First-principles data

Crystal; Symmetry; Method; Result
intermetallic FeCo8; I4/mmm; r2SCAN; "density 8.93 g/cm3; E_coh per atom 4.70 eV atom⁻¹; total DOS at the Fermi energy 0.71 per eV per atom"
NiZn2SeO6; C2/c; r2SCAN+U; "density 5.75 g/cm3; ΔE vs. competing phases 35 meV atom⁻¹"
intermetallic Sc2NiPt; Fm-3m; r2SCAN; "density 8.54 g/cm3; ΔE vs. competing phases 1 meV atom⁻¹; E_coh per atom 5.49 eV atom⁻¹; total DOS at the Fermi energy 0.61 per eV per atom"
GaMg2SbO6; R3; r2SCAN; "density 5.38 g/cm3; ΔE vs. competing phases 28 meV atom⁻¹; E_coh per atom 4.87 eV atom⁻¹"
intermetallic Mg2Co2In; P4/mbm; r2SCAN; "density 5.55 g/cm3; ΔE vs. competing phases 159 meV atom⁻¹; E_coh per atom 2.96 eV atom⁻¹"
scandium zinc telluride (Sc6ZnTe2); P-62m; LDA; "density 5.25 g/cm3; ΔE vs. competing phases 0 meV atom⁻¹; total DOS at the Fermi energy 1.08 per eV per atom"
HgRb2AsI6; Fm-3m; r2SCAN+rVV10; "density 4.91 g/cm3; ΔE vs. competing phases 65 meV atom⁻¹; E_coh per atom 2.18 eV atom⁻¹; total DOS at the Fermi energy 0.19 per eV per atom"
AgSeO4; C2/c; r2SCAN; "density 4.48 g/cm3; ΔE vs. competing phases 19 meV atom⁻¹; E_coh per atom 3.27 eV atom⁻¹"
KDyC2O6; C2/c; r2SCAN+rVV10; "density 4.20 g/cm3; ΔE vs. competing phases -52 meV atom⁻¹"
lanthanum yttrium chromium oxide (LaYCr2O8); I-4m2; r2SCAN+U; "density 4.52 g/cm3; ΔE vs. competing phases 24 meV atom⁻¹"
intermetallic LaZnAl3; I4mm; r2SCAN; "density 4.67 g/cm3; ΔE vs. competing phases -17 meV atom⁻¹; E_coh per atom 3.71 eV atom⁻¹; total DOS at the Fermi energy 0.28 per eV per atom"
Ho2SeS2; Immm; HSE06; "density 5.78 g/cm3; ΔE vs. competing phases 0 meV atom⁻¹"